| Crystal | Symmetry | Method | Result |
|---|---|---|---|
| La2HfZrPt2 | Ibam | r²SCAN | La 5d PDOS per atom integrated over occupied states 2.3; mean energy of the filled lanthanum 5d states measured from the Fermi level -1.54 eV; La 4f PDOS per atom integrated over occupied states 0.1; mean energy of the filled lanthanum 4f states measured from the Fermi level -1.68 eV; Hf 5d PDOS per atom integrated over occupied states 2.9; mean energy of the filled hafnium 5d states measured from the Fermi level -2.49 eV |
| TiOCl3 | P21 | r2SCAN+SOC | energy separation of the spin-split valence bands 7 meV; conduction-electron spin splitting 0.00 meV |